BaSrMgB2S6 [Cm], (100) plane strained biaxially by -2%
functional: r2SCAN
remark: without LO-TO splitting
top zone-centre optical mode: 872 1/cm

Mo2RuAl3 [P63/mmc]
functional: PBEsol
remark: without LO-TO splitting
top zone-centre optical mode: 566 1/cm

La2Mn2O3Te2 [I4/mmm], -1.6% biaxial strain in the (100) plane
functional: PBEsol
remark: without LO-TO splitting
top zone-centre optical mode: 428 1/cm

gamma′-TiCo3, (001) plane strained biaxially by +0.75%
functional: PBEsol
remark: without LO-TO splitting
top zone-centre optical mode: 294 1/cm

LuAlSi2 [P-3m1]
functional: SevenNet-l3i5 (machine-learned potential)
remark: without LO-TO splitting
top zone-centre optical mode: 309 1/cm

Ti3Fe2Zn [P4/mmm], pressure: 2.5 GPa
functional: r2SCAN
remark: without LO-TO splitting
top zone-centre optical mode: 363 1/cm

Ga2S2BrI [Pmm2]
functional: HSE06+D3(BJ)
remark: without LO-TO splitting
top zone-centre optical mode: 364 1/cm

Y3InN [Pm-3m]
functional: PBEsol
remark: without LO-TO splitting
top zone-centre optical mode: 418 1/cm

As4Se5 [P21/m], on the lattice of As4S5
functional: r2SCAN+D3(BJ)
remark: without LO-TO splitting
top zone-centre optical mode: 260 1/cm

Pb2S3 [C2/m]
functional: LDA
remark: without LO-TO splitting
top zone-centre optical mode: 407 1/cm

CdZnSi2P4 [I-4]
functional: r2SCAN
remark: without LO-TO splitting
top zone-centre optical mode: 487 1/cm

MnBeZn2O4 [I-42m], uniaxial ε_[110] = -2.4%, ε⊥ = 0
functional: r2SCAN
remark: without LO-TO splitting
top zone-centre optical mode: 699 1/cm

MgLaYAl [F-43m]
functional: PBEsol
remark: without LO-TO splitting
top zone-centre optical mode: 221 1/cm

Sc2AlN3 [I4/mmm], at 4.5 GPa
functional: HSE06
remark: without LO-TO splitting
top zone-centre optical mode: 763 1/cm

ZnIn3SbTe4 [P1]
functional: PBEsol
remark: without LO-TO splitting
top zone-centre optical mode: 188 1/cm

W3SiGe5 [C2], +5.4% shear deformation between [001] and [010]
functional: PBEsol
remark: without LO-TO splitting
top zone-centre optical mode: 356 1/cm

As2TlO4F [C2/m]
functional: PBEsol
remark: without LO-TO splitting
top zone-centre optical mode: 552 1/cm

In4AlAsSb4 [R3m]
functional: r2SCAN
remark: without LO-TO splitting
top zone-centre optical mode: 306 1/cm

Si2CGe [Fmm2], -0.8% axial strain in the [001] direction
functional: r2SCAN
remark: without LO-TO splitting
top zone-centre optical mode: 697 1/cm

Zr4LiCu [Cmmm]
functional: PBEsol
remark: without LO-TO splitting
top zone-centre optical mode: 415 1/cm

HfZrCo2As2 [P-4m2], on the lattice of HfZrIr2As2
functional: HSE06
remark: without LO-TO splitting
top zone-centre optical mode: 213 1/cm

V5Ni [Cmmm], on the lattice of V5Pt
functional: PBEsol
remark: without LO-TO splitting
top zone-centre optical mode: 277 1/cm

Sc2ZnGeO6 [R3], +5.4% shear deformation between [11-20] and [1-100]
functional: r2SCAN
remark: without LO-TO splitting
top zone-centre optical mode: 674 1/cm

Cu2GeS3 [Imm2]
functional: HSEsol
remark: without LO-TO splitting
top zone-centre optical mode: 432 1/cm

NiZrO3 [R-3], (10-10) in-plane biaxial strain of +1.5%, no out-of-plane cell relaxation
functional: r2SCAN
remark: without LO-TO splitting
top zone-centre optical mode: 641 1/cm

CoNiCd2 [P4/mmm]
functional: PBEsol
remark: without LO-TO splitting
top zone-centre optical mode: 233 1/cm

Pt3CdO6 [Cmmm]
functional: r2SCAN
remark: without LO-TO splitting
top zone-centre optical mode: 690 1/cm

YCd2SbO6 [R3]
functional: PBEsol
remark: without LO-TO splitting
top zone-centre optical mode: 687 1/cm

KNaSrSn [F-43m]
functional: PBEsol
remark: without LO-TO splitting
top zone-centre optical mode: 143 1/cm

LiCd2GaTe4 [I-42m]
functional: HSE06
remark: without LO-TO splitting
top zone-centre optical mode: 292 1/cm

MgHgGe2As4 [I-4], +2.4% axial strain in the [001] direction
functional: vdW-DF2
remark: without LO-TO splitting
top zone-centre optical mode: 268 1/cm

NbZr5C6 [P-3m1], on the lattice of NbTi5C6
functional: PBEsol
remark: without LO-TO splitting
top zone-centre optical mode: 835 1/cm